First-principles data

MgZnO$_{2}$ (magnesium zinc oxide) [Pmc2$_{1}$, orthorhombic], interstitial C, an ordered alloy
functional: HSE06
remark: this charge state isn't settled
nearest-neighbour C–O distance, charge state +4: 1.27 Å
nearest-neighbour C–O distance, charge state +2: 1.28 Å
nearest-neighbour C–O distance, charge state +1: 1.20 Å
nearest-neighbour C–O distance, charge state 0: 1.30 Å

Aurivillius-phase SrBi2Ta2O9 [Cmc21], C on Sr's site
functional: r2SCAN
nearest-neighbour C–O distance, charge state +2: 1.28 Å
C off-site displacement, q = +2: 1.64 Å
nearest-neighbour C–O distance, charge state 0: 1.19 Å
C off-site displacement, q = 0: 0.67 Å